Simulation summary

- a-GaZnO (Ga:Zn = 5:1), Ga atom (neighbours O at 1.78, 1.84, 1.88 and 2.09 Å; nearest metal Ga at 3.11 Å; 1.68 Å from the defect) at an O vacancy (charge +2; the missing O was bonded to 3 Ga; nearest metals Ga at 1.7 Å, Ga at 2.4 Å, Ga at 2.7 Å, Ga at 2.9 Å and Ga at 3.2 Å): LAK on r2SCAN geometries (remark: such values missed their lab check; a learned potential made the glass) ⁷¹Ga quadrupole coupling constant (C_Q) 32.7 MHz, EFG asymmetry parameter η 0.55